Q: What does HSE06 give for B on Ge's site in α-quartz GeO2 [P3121] (charge +1, spin 1, about C1 symmetry, nucleus: O with 1 B at 1.48 Å and 1 Ge at 1.83 Å, 2.4 Å from the atom with the most spin) (remark: a lower, rearranged state exists)?
A: The net p-electron spin within the atom's projector augmented-wave sphere is 0.472 electrons.

Task: estimate the PBE0-D3(BJ)/SMD//B3LYP-D4 with 12 explicit outer waters result for the aqueous equilibrium [Cu(CH2N5)(H2O)] + CH2N5⁻ ⇌ [Cu(CH2N5)2]⁻ + H2O (ligand, in any protonation state: 5-aminotetrazolate) (remark: the same calculation in ωB97M-V/SMD missed its lab check; the method's mean absolute error on like measurements is 2.2 log units).
Answer: log K for binding at 25 °C 6.7

Q: What does PBEsol ΔSCF on r²SCAN+rVV10 geometries give for a C atom (in a molecule with no bond to the surface; bonded to 3 H and O) of intact adsorbed SiMe3(OMe) on amorphous SiO2 surface at a coverage of 4.1 OH per nm² (coverage 0.69 per nm²) (remark: its lab check passed, but had no case like this; one small patch, and a learned potential made the glass; the surface is metastable, as it has a lower form)?
A: The C 1s binding energy (referenced to the vacuum level of the adsorbate-free surface, calibrated to one measured line) is 291.62 eV.

Q: What does HSE06 on r²SCAN geometries give for an O atom (bonded to 1 In, 1 Ga and 1 Zn at 1.86 to 2.10 Å) in amorphous 2:1:2 indium-gallium-zinc oxide (defect-free, quenched sample 2) (remark: such values missed their lab check; a learned potential made the glass)?
A: The oxygen-17 quadrupolar coupling C_Q is 4.51 MHz.